First-principles data

compound, symmetry, system, functional, remark, result
cubic intermetallic NbV4Rh, F-43m, -3% strain applied along the [001] axis, PET-MAD-S 1.6 (machine-learned potential), -, strain energy Es 4.391 meV atom⁻¹; applied uniaxial stress (σ > 0 for tension) -3.307 GPa
triclinic C2H8ClN5O, P-1, -4.5% strain applied along the [001] axis, r2SCAN+D3(BJ), -, strain energy Es 2.067 meV atom⁻¹; applied uniaxial stress (σ > 0 for tension) -0.996 GPa
monoclinic TlKMg2Cs2Te4, Cm, shear strain of +1.5% between the [100] and [010] directions, MACE-MPA-0 (machine-learned potential), -, strain energy Es 0.328 meV atom⁻¹; σ_shear 0.161 GPa
Ta2GaC MAX phase, P63/mmc, -2% biaxial strain in the (0001) plane, PET-MAD-S 1.6 (machine-learned potential), -, strain energy Es 10.25 meV atom⁻¹; mean in-plane normal stress in the tension-positive convention -6.084 GPa
B2 AlIr, -, +1.5% strain applied along the [001] axis, OFR2, -, strain energy Es 2.171 meV atom⁻¹; applied uniaxial stress (σ > 0 for tension) 2.103 GPa
Al5InP2As4, P3m1, +1% uniaxial strain along [1-100], PET-OMAD-S (machine-learned potential), -, strain energy Es 0.665 meV atom⁻¹; applied uniaxial stress (σ > 0 for tension) 0.938 GPa
rhombohedral calcium aluminum arsenide CaAl2As2, R-3m, shear strain of +5.4% between the [1-100] and [11-20] directions, r2SCAN-L, -, strain energy Es 10.60 meV atom⁻¹; σ_shear 2.712 GPa
Mo3Ru3AgAl, Pmm2, +4.5% shear strain between [010] and [001], MACE-MPA-0 (machine-learned potential), -, strain energy Es 3.773 meV atom⁻¹; σ_shear 1.836 GPa
rhombohedral lithium copper bromide Li4CuBr5, R3m, +1% strain applied along the [11-20] axis, PET-MAD-S 1.6 (machine-learned potential), -, strain energy Es 0.188 meV atom⁻¹; applied uniaxial stress (σ > 0 for tension) 0.238 GPa
rhombohedral indium aluminum gallium selenide In2AlGaSe6, R3m, -1.5% strain applied along the [11-20] axis, PET-MAD-S 1.6+D3(BJ) (machine-learned potential), -, strain energy Es 1.497 meV atom⁻¹; applied uniaxial stress (σ > 0 for tension) -1.271 GPa
tetragonal potassium lithium chromium oxide KLiCrO4, I-4, "biaxial ε∥ = +1%, (001) plane", PET-MAD-S 1.6 (machine-learned potential), -, strain energy Es 0.363 meV atom⁻¹; mean in-plane normal stress in the tension-positive convention 0.341 GPa
orthorhombic intermetallic LiMgIr4Sn4, Pmm2, "biaxial ε∥ = -1.5%, (001) plane", r²SCAN, doubtful, strain energy Es 4.623 meV atom⁻¹